First-principles data

[r²SCAN] amorphous ternary oxide containing indium and gallium in a mole ratio of 2 to 1, O atom (bonded to 3 In; 2.90 Å from the defect) at an O vacancy holding one H (charge +1; as H on metal; the missing O was bonded to 2 In and 1 Ga; nearest metals Ga at 1.9 Å, In at 2.3 Å, In at 2.6 Å, In at 3.2 Å and In at 3.4 Å) (remark: not checked against measurements; a learned potential made the glass; without the cell's charged background, about 0.2 eV higher per unit of positive charge; with the core hole its sign may differ): initial-state O 1s core-level shift (CLS) from the mean O binding energy in the defect-free film = -0.18 eV, ΔE_B(O 1s, initial state) with respect to the same site in the defect-free cell = 0.12 eV
[r²SCAN] amorphous ternary oxide containing gallium and zinc in a mole ratio of 2 to 1, O atom (bonded to 2 Ga and 1 Zn; 3.11 Å from the defect) at interstitial H (charge -1; as a hydroxyl; nearest metals Ga at 2.5 Å, Ga at 2.7 Å, Ga at 3.1 Å, Ga at 3.3 Å and Ga at 3.3 Å) (remark: not checked against measurements; a learned potential made the glass; metals trap two of the electrons; includes a lasting rearrangement of the glass; without the cell's charged background, about 0.2 eV higher per unit of positive charge; with the core hole its sign may differ): initial-state O 1s core-level shift (CLS) from the mean O binding energy in the defect-free film = -0.60 eV, ΔE_B(O 1s, initial state) with respect to the same site in the defect-free cell = -1.30 eV
[r²SCAN] amorphous ternary oxide containing indium and gallium in a mole ratio of 1 to 5, O atom (bonded to 1 In and 2 Ga; 2.47 Å from the defect) at an O vacancy (charge +2; the missing O was bonded to 1 In and 2 Ga; nearest metals In at 2.3 Å, Ga at 2.5 Å, Ga at 2.9 Å, Ga at 3.1 Å and Ga at 3.3 Å) (remark: not checked against measurements; a learned potential made the glass; includes a lasting rearrangement of the glass; without the cell's charged background, about 0.2 eV higher per unit of positive charge; with the core hole its sign may differ): initial-state O 1s core-level shift (CLS) from the mean O binding energy in the defect-free film = 0.71 eV, ΔE_B(O 1s, initial state) with respect to the same site in the defect-free cell = 0.72 eV
[r²SCAN] amorphous 2:1:3 indium-gallium-zinc oxide, O atom (bonded to 1 In, 1 Ga and 1 Zn; 3.34 Å from the defect) at an O vacancy (charge 0; the missing O was bonded to 1 In and 2 Zn; nearest metals Zn at 1.2 Å, In at 1.8 Å, Zn at 2.5 Å, Zn at 3.3 Å and Zn at 3.3 Å) (remark: not checked against measurements; a learned potential made the glass; with the core hole its sign may differ): initial-state O 1s core-level shift (CLS) from the mean O binding energy in the defect-free film = 0.09 eV, ΔE_B(O 1s, initial state) with respect to the same site in the defect-free cell = 0.04 eV
[r²SCAN] amorphous 1:2:1 indium-gallium-zinc oxide, O atom (bonded to 1 In, 1 Ga and 1 Zn; 3.44 Å from the defect) at an O vacancy with one H 3.5 Å away (charge -1; as H on metal; the missing O was bonded to 1 In and 2 Ga; the metals nearest to the vacant site are In at 1.5 Å, Ga at 1.7 Å, In at 2.6 Å, Ga at 2.9 Å and Ga at 3.2 Å) (remark: not checked against measurements; a learned potential made the glass; metals trap two of the electrons, and in HSE06 such forms are almost never as stable as charge +1; without the cell's charged background, about 0.2 eV higher per unit of positive charge; with the core hole its sign may differ): initial-state O 1s core-level shift (CLS) from the mean O binding energy in the defect-free film = -0.73 eV, ΔE_B(O 1s, initial state) with respect to the same site in the defect-free cell = -0.53 eV
[r²SCAN] amorphous 1:3:6 indium-gallium-zinc oxide, O atom (bonded to 2 Ga and 1 Zn; 3.44 Å from the defect) at an O vacancy holding one H (charge -1; as H on metal; the missing O was bonded to 1 Ga and 3 Zn; nearest metals Ga at 1.8 Å, Zn at 2.0 Å, Zn at 2.0 Å, Zn at 2.6 Å and In at 3.3 Å) (remark: not checked against measurements; a learned potential made the glass; it may ionize in a larger cell; metals trap two of the electrons, and in HSE06 such forms are almost never as stable as charge +1; without the cell's charged background, about 0.2 eV higher per unit of positive charge; with the core hole its sign may differ): initial-state O 1s core-level shift (CLS) from the mean O binding energy in the defect-free film = 0.29 eV, ΔE_B(O 1s, initial state) with respect to the same site in the defect-free cell = -0.18 eV
[r²SCAN] amorphous ternary oxide containing indium and zinc in a mole ratio of 1 to 2, O atom (bonded to 3 In and 1 Zn; 3.03 Å from the defect) at an O vacancy (charge +2; the missing O was bonded to 3 In and 1 Zn; nearest metals In at 2.2 Å, Zn at 2.2 Å, In at 2.5 Å, In at 2.5 Å and Zn at 3.2 Å) (remark: not checked against measurements; a learned potential made the glass; includes a lasting rearrangement of the glass; without the cell's charged background, about 0.2 eV higher per unit of positive charge; with the core hole its sign may differ): initial-state O 1s core-level shift (CLS) from the mean O binding energy in the defect-free film = 0.46 eV, ΔE_B(O 1s, initial state) with respect to the same site in the defect-free cell = 0.14 eV
[r²SCAN] amorphous 1:4:1 indium-gallium-zinc oxide, O atom (bonded to 1 In, 2 Ga and 1 Zn; 3.84 Å from the defect) at an O vacancy (charge +2; the missing O was bonded to 1 Ga and 2 Zn; nearest metals Ga at 2.2 Å, Zn at 2.4 Å, Zn at 2.6 Å, Ga at 3.2 Å and Ga at 3.5 Å) (remark: not checked against measurements; a learned potential made the glass; includes a lasting rearrangement of the glass; without the cell's charged background, about 0.2 eV higher per unit of positive charge; with the core hole its sign may differ): initial-state O 1s core-level shift (CLS) from the mean O binding energy in the defect-free film = 0.22 eV, ΔE_B(O 1s, initial state) with respect to the same site in the defect-free cell = -0.25 eV